{"compound": "(111) NiSi2 surface", "space_group": "Fm-3m", "system": "outer planes as cut: Si/Si/Ni/Si at depths of 0.0/1.6/2.4/3.1 Å", "method": "r2SCAN+rVV10//rev-vdW-DF2", "remark": "not checked against measurements", "work function Φ [eV]": 5.3, "expt.": "NiSi2 (Fm-3m): work function = 5.03 eV"}
{"compound": "gaseous Mo(CO)(N2)", "system": "name: carbonyl(dinitrogen)molybdenum", "method": "ωB97M-V//ωB97X-D3(BJ)", "remark": "a ground state's spin is unsure", "contribution of molybdenum 4d atomic orbitals to the molecular orbital that loses an electron on vertical ionization [%]": 66, "contribution of carbon 2p atomic orbitals to the molecular orbital that loses an electron on vertical ionization [%]": 13, "contribution of oxygen 2p atomic orbitals to the molecular orbital that loses an electron on vertical ionization [%]": 11, "contribution of nitrogen 2p atomic orbitals to the molecular orbital that loses an electron on vertical ionization [%]": 8, "r_rms of the orbital vacated on vertical ionisation [angstrom]": 1.9}
{"compound": "amorphous oxide of Ga and Zn in the atomic ratio 1:5", "system": "Zn atom (bonded to 4 O; to 5 O without the defect; 2.72 Å from the defect) at an O vacancy (charge +2; the missing O was bonded to 4 Zn; nearest metals Zn at 1.9 Å, Zn at 2.4 Å, Zn at 2.7 Å, Zn at 2.8 Å and Ga at 3.1 Å)", "method": "r2SCAN", "remark": "not checked against measurements; a learned potential made the glass; includes a lasting rearrangement of the glass; without the cell's charged background, about 0.2 eV higher per unit of positive charge; with the core hole its sign may differ", "initial-state Zn 1s binding energy relative to the average for zinc in the defect-free film [eV]": 0.04, "initial-state Zn 1s core-level binding energy shift relative to the same atom in the defect-free structure [eV]": -0.34}
{"compound": "α-cristobalite SiO2(101) with 4.9 single silanols per nm²", "system": "reaction OH* + EtSH → SEt* + H2O (surface group's replacement), 1.63 nm² cell", "method": "transition-state theory on HSE06-D3(BJ)//r2SCAN+rVV10", "remark": "not checked against measurements", "base-10 logarithm of the per-site rate (s⁻¹, per free site) of barrier crossing from the gas at 1 Torr and 100 °C": -12.3, "base-10 logarithm of the per-site rate (s⁻¹, per free site) of barrier crossing from the gas at 1 Torr and 200 °C": -9.6, "base-10 logarithm of the per-site rate (s⁻¹, per free site) of barrier crossing from the gas at 1 Torr and 300 °C": -7.9, "base-10 logarithm of the per-site rate (s⁻¹, per free site) of barrier crossing from the gas at 1 Torr and 400 °C": -6.6, "log10[k(100 °C)/s⁻¹], starting from the adsorbed state": -8.9, "log10[k(200 °C)/s⁻¹], starting from the adsorbed state": -4.5}